We ran DFT-r2SCAN on Zn2SnO4 (P4122) with Ce on 12.5% of the Zn sites (3.1×10²¹ cm⁻³) (periodic array of neutral dopants, site beside 4 O, at the undoped r2SCAN lattice, no spin-orbit coupling) (remark: not checked against measurements) and found that its share of the conduction band edge on Ce is 2.5 % and its spin splitting of the conduction band edge (minority minus majority) is 0.019 eV.